DFT results

Task: estimate the LDA result for a neutral Si interstitial in YScSi2O7 (C2/m) (44-atom cell, from the pure elements) (remark: doubtful: it includes the strain energy of another functional's geometry).
Answer: E_form 3.95 eV

Task: estimate the MACE-MPA-0 (machine-learned potential) result for a neutral V_{Fe} center in collapsed tetragonal Ca122 (25-atom cell, from the pure elements).
Answer: E_form 0.19 eV

Task: estimate the GGA-PBEsol result for a neutral v_{V} center in TaNbVN₃ (P3m1) (24-atom cell, from the pure elements).
Answer: E_form 4.53 eV

Task: estimate the LDA result for a neutral V_{W} center (8-fold site) in W₅Ge₃ (P6₃/mcm) (32-atom cell, Ge-rich) (remark: doubtful: it includes the strain energy of another functional's geometry).
Answer: E_form -0.79 eV

Task: estimate the WC result for a neutral Ga interstitial in GaAl3O6 (Pm) (30-atom cell, from the pure elements) (remark: doubtful: it includes the strain energy of another functional's geometry).
Answer: E_form 6.80 eV

Task: estimate the LDA result for a neutral V_{Cu} center in ZrCuSiAs (P4/nmm) (32-atom cell, from the pure elements) (remark: doubtful: it includes the strain energy of another functional's geometry).
Answer: E_form 0.34 eV

Q: What does LDA give for a neutral V_{Sn} center in SnBiSbTe₄ (C2/m) (42-atom cell, from the pure elements) (remark: doubtful: it includes the strain energy of another functional's geometry)?
A: The E_form is 1.60 eV.

Task: estimate the GGA-PBE result for a neutral V_{Sr} center in BaSr₂Ti₃O₉ (P3̄m1) (30-atom cell, from the pure elements) (remark: doubtful: it includes the strain energy of another functional's geometry).
Answer: E_form 8.39 eV

Task: estimate the r²SCAN result for a neutral Al vacancy (next to 8 Al and 4 Ti) in Ti4Nb3Al9 (P4/mmm) (32-atom cell, from the pure elements).
Answer: E_form 1.36 eV

Task: estimate the optB88-vdW result for a neutral N interstitial in CuAu7 (Fm-3m) (32-atom cell, Au-rich) (remark: doubtful: it includes the strain energy of another functional's geometry).
Answer: E_form 3.18 eV

Task: estimate the MACE-MPA-0 (machine-learned potential) result for a neutral Si-on-W antisite (site 2 of 2) in WSiC2 (P3m1) (under -0.5% of biaxial strain in the (0001) plane (on the ordered crystal's own axes), 32-atom cell, from the pure elements).
Answer: E_form -0.05 eV

Task: estimate the r2SCAN+rVV10 result for a neutral V_{Fe} center (8-fold site) in Fe₃Co₂Al (P4/mmm) (24-atom cell, from the pure elements) (remark: doubtful: it includes the strain energy of another functional's geometry).
Answer: E_form 2.15 eV

Task: estimate the r²SCAN result for a neutral Hᵢ center in Si₃C (Imm2) (40-atom cell, Si-rich).
Answer: E_form 0.90 eV

Q: What does PET-OMat-S (machine-learned potential) give for a neutral V_{Pt} center in RuPt₂ (Immm) (27-atom cell, Pt-rich)?
A: The E_form is 1.52 eV.

Q: What does LDA give for a neutral V_{O} center (site 2 of 8) in ordered Mg₀.₅Zn₀.₅O (P3m1) (48-atom cell, from the pure elements)?
A: The E_form is 4.34 eV.

Task: estimate the MACE-MPA-0 (machine-learned potential) result for a neutral V_{Mg} center (site 1 of 2) in Mg₂SnSiN₄ (I4̄) (32-atom cell, from the pure elements).
Answer: E_form 5.20 eV

Task: estimate the MACE-MPA-0 (machine-learned potential) result for a neutral Hᵢ center in Be₄ReGa (F4̄3m) (24-atom cell, from the pure elements).
Answer: E_form 0.31 eV

Q: What does r2SCAN+SOC give for a neutral V_{N} center (site 4 of 5) in Zr₂TaNb₅N₅ (Pmm2) (26-atom cell, from the pure elements) (remark: doubtful: it includes the strain energy of another functional's geometry)?
A: The E_form is 3.01 eV.

Task: estimate the revPBE+D3(BJ) result for a neutral V_{Al} center in lithium aluminum disulfide (P3m1) (36-atom cell, from the pure elements) (remark: doubtful: it includes the strain energy of another functional's geometry).
Answer: E_form 3.59 eV

Q: What does LDA give for a neutral V_{Ge} center in alpha-quartz germanium dioxide (27-atom cell, Ge-rich) (remark: doubtful: it includes the strain energy of another functional's geometry)?
A: The E_form is 11.88 eV.

Task: estimate the GGA-PBE result for a neutral Zr interstitial in Hf2ZrTiO8 (Pm) (24-atom cell, from the pure elements) (remark: doubtful: it includes the strain energy of another functional's geometry).
Answer: E_form 3.44 eV

Task: estimate the GGA-PBE result for a neutral Cuᵢ center in ZB indium phosphide (32-atom cell, P-rich).
Answer: E_form 1.65 eV

Q: What does GGA-PBE give for a neutral As vacancy (site 2 of 2) in Ga2PAs (Cm) (32-atom cell, from the pure elements)?
A: The E_form is 3.21 eV.

Task: estimate the optB86b-vdW result for a neutral Ge_{Si} center in SnGe₄Si (P3m1) (24-atom cell, from the pure elements) (remark: doubtful: it includes the strain energy of another functional's geometry).
Answer: E_form -0.11 eV

Task: estimate the BLYP result for a neutral Cu_{Sn} center in Cu₃Sn (P6₃/mmc) (24-atom cell, Cu-rich) (remark: doubtful: it includes the strain energy of another functional's geometry).
Answer: E_form -0.25 eV

Task: estimate the PET-OMat-S (machine-learned potential) result for a neutral V_{Zn} center (site 1 of 3) in ordered Mg₀.₅Zn₀.₅Se (P3m1) (36-atom cell, from the pure elements).
Answer: E_form 3.20 eV

Q: What does optB88-vdW give for a neutral Zrᵢ center in ordered Hf₀.₅Zr₀.₅O₂ (Pc) (24-atom cell, from the pure elements) (remark: doubtful: it includes the strain energy of another functional's geometry)?
A: The E_form is 4.23 eV.

Q: What does r²SCAN give for a neutral Al vacancy (site 2 of 3) in MoAl5 (P6322) (48-atom cell, Mo-rich) (remark: doubtful)?
A: The E_form is 1.70 eV.

Q: What does PET-OMat-S (machine-learned potential) give for a neutral In_{Ga} center in InGaAsSb (P3m1) (36-atom cell, from the pure elements)?
A: The E_form is 0.19 eV.

Task: estimate the GGA-PBEsol result for a neutral Al vacancy (site 1 of 4) in InAl4Sb5 (Cm) (30-atom cell, from the pure elements).
Answer: E_form 2.31 eV

Task: estimate the r²SCAN result for a neutral H interstitial in W3MoSi8 (C2/m) (36-atom cell, from the pure elements).
Answer: E_form 1.55 eV

Task: estimate the GGA-PBEsol result for a neutral Ta_{Al} center (site 2 of 6) in TiTa₂NbAl₁₂ (Pmmm) (32-atom cell, from the pure elements).
Answer: E_form 1.02 eV